Relaxed structures from a DFT study of the etch step (*Ge)(*GeH)GeF2 + HF(g) + H2O(g) → (*GeH)GeF3 + *GeH + H2O(g) (HF breaking the Ge-Ge back bond, with H2O as the proton's relay; once the site has reacted with 1 HF) on Ge(110), with one H on each top Ge atom

They can include metastable forms, forms that only their symmetry keeps from distorting, and reference structures, such as a clean host or a free molecule. Many lattices were held, and may come from another functional. Learned potentials proposed many of the starting structures, and made any amorphous part.

A slab (3 F, 60 Ge and 25 H atoms), relaxed in r2SCAN+rVV10 with the first 24 atoms held:
88
Lattice="11.9997 0 0 0 11.3135 0 0 0 27.5" pbc="T T F"
H 2 0.518 6
H 6 0.518 6
H 10 0.518 6
H 0 3.724 6
H 4 3.724 6
H 8 3.724 6
H 2 6.175 6
H 6 6.175 6
H 10 6.175 6
H 0 9.381 6
H 4 9.381 6
H 8 9.381 6
Ge 2 1.414 7.253
Ge 6 1.414 7.253
Ge 10 1.414 7.253
Ge 0 2.828 7.253
Ge 4 2.828 7.253
Ge 8 2.828 7.253
Ge 2 7.071 7.253
Ge 6 7.071 7.253
Ge 10 7.071 7.253
Ge 0 8.485 7.253
Ge 4 8.485 7.253
Ge 8 8.485 7.253
Ge 9.998 0.005 9.237
Ge 0.001 4.244 9.234
Ge 3.998 4.245 9.235
Ge 1.999 5.66 9.236
Ge 6 5.654 9.237
Ge 10.001 5.653 9.239
Ge 4 9.895 9.241
Ge 8.005 9.898 9.238
Ge 11.994 9.903 9.236
Ge 2 11.312 9.24
Ge 6 11.308 9.227
Ge 7.998 4.239 9.252
Ge 2.004 1.414 11.235
Ge 5.99 1.4 11.218
Ge 10.006 1.416 11.235
Ge 0.005 2.835 11.235
Ge 3.999 2.834 11.231
Ge 10.001 7.049 11.246
Ge 1.987 7.085 11.22
Ge 6.006 7.066 11.233
Ge 4.001 8.481 11.239
Ge 8.011 8.474 11.228
Ge 11.992 8.494 11.233
Ge 7.989 2.81 11.254
Ge 2.03 0.001 13.232
Ge 11.995 4.233 13.244
Ge 3.961 4.28 13.204
Ge 1.969 5.69 13.217
Ge 0.019 9.906 13.232
Ge 4.009 9.879 13.242
Ge 8.015 9.871 13.227
Ge 6.018 11.258 13.165
Ge 10.004 11.299 13.214
Ge 7.936 4.238 13.256
Ge 9.98 5.637 13.263
Ge 5.962 5.685 13.254
H 6.058 0.854 14.401
Ge 2.063 1.412 15.216
Ge 10.092 1.374 15.205
Ge 0.064 2.777 15.205
Ge 1.998 7.092 15.215
Ge 6.001 7.103 15.24
Ge 10.007 7.097 15.225
Ge 0.005 8.483 15.209
Ge 3.998 8.48 15.24
Ge 8.007 8.482 15.23
Ge 3.857 3.026 15.271
H 5.224 2.352 15.448
Ge 8.342 3.048 15.381
H 8.939 4.13 16.318
H 3.626 4.009 16.432
H 2.069 0.525 16.481
H 10.055 0.484 16.466
H 0.019 3.667 16.47
H 1.977 6.174 16.46
H 6.009 6.169 16.476
H 10.043 6.225 16.501
H 3.988 9.402 16.481
H 8.01 9.406 16.468
H 11.998 9.389 16.463
F 6.248 0.453 16.837
Ge 6.953 2.021 17.098
F 5.731 2.872 17.982
F 8.108 1.663 18.344

A slab (3 F, 60 Ge and 25 H atoms), relaxed in r2SCAN+rVV10 with the first 24 atoms held:
88
Lattice="11.9997 0 0 0 11.3135 0 0 0 27.5" pbc="T T F"
H 2 0.518 6
H 6 0.518 6
H 10 0.518 6
H 0 3.724 6
H 4 3.724 6
H 8 3.724 6
H 2 6.175 6
H 6 6.175 6
H 10 6.175 6
H 0 9.381 6
H 4 9.381 6
H 8 9.381 6
Ge 2 1.414 7.253
Ge 6 1.414 7.253
Ge 10 1.414 7.253
Ge 0 2.828 7.253
Ge 4 2.828 7.253
Ge 8 2.828 7.253
Ge 2 7.071 7.253
Ge 6 7.071 7.253
Ge 10 7.071 7.253
Ge 0 8.485 7.253
Ge 4 8.485 7.253
Ge 8 8.485 7.253
Ge 1.993 -0.001 9.24
Ge 6.005 0.003 9.238
Ge 9.991 0.005 9.237
Ge 0.001 4.247 9.237
Ge 4.001 4.233 9.241
Ge 8.001 4.242 9.248
Ge 2.007 5.659 9.24
Ge 5.998 5.65 9.235
Ge 9.999 5.656 9.24
Ge 4.004 9.913 9.229
Ge 7.998 9.897 9.231
Ge 11.988 9.903 9.234
Ge 2.007 1.424 11.226
Ge 9.997 1.414 11.236
Ge 4.029 2.811 11.231
Ge 7.971 2.802 11.234
Ge 11.995 2.829 11.23
Ge 1.993 7.09 11.23
Ge 6.028 7.053 11.236
Ge 9.989 7.053 11.247
Ge 4.035 8.48 11.214
Ge 8.006 8.494 11.23
Ge 11.987 8.487 11.225
Ge 5.999 1.34 11.278
Ge 1.956 0.021 13.231
Ge 7.931 4.223 13.247
Ge 11.974 4.227 13.236
Ge 3.955 4.262 13.198
Ge 1.958 5.666 13.211
Ge 7.937 9.925 13.204
Ge 11.984 9.889 13.225
Ge 9.981 11.278 13.205
Ge 9.961 5.64 13.259
Ge 5.955 5.667 13.255
Ge 3.812 9.762 13.288
Ge 6.38 0.489 13.568
H 4.966 10.869 13.77
Ge 2.037 1.415 15.222
Ge 10.079 1.361 15.195
Ge 0.04 2.78 15.203
Ge 1.928 7.029 15.233
Ge 6.001 7.09 15.236
Ge 9.959 7.105 15.216
Ge 7.977 8.517 15.196
Ge 11.971 8.471 15.207
Ge 3.859 2.998 15.26
Ge 3.941 8.388 15.299
H 5.208 2.277 15.401
Ge 8.334 3.039 15.377
H 8.942 4.127 16.307
H 3.648 3.969 16.434
H 2.039 0.514 16.477
H 10.051 0.477 16.461
H 11.996 3.672 16.467
H 1.876 6.099 16.467
H 6.033 6.16 16.474
H 9.986 6.241 16.498
H 3.927 9.36 16.5
H 7.974 9.415 16.453
H 11.986 9.379 16.459
F 6.199 0.471 16.862
Ge 6.929 2.033 17.092
F 5.719 2.918 17.96
F 8.073 1.677 18.349
